When hexagonal Mn5Si3 is calculated with MS2 (remark: doubtful: it includes the strain energy of another functional's geometry), the ΔE_f is -0.3 eV per atom. As measured, it has a formation enthalpy of -230.1 kJ/mol.
When Cd3S2Se (I-4m2) is calculated with PET-MAD-S 1.6 (machine-learned potential), the ΔE_f is -0.8 eV per atom.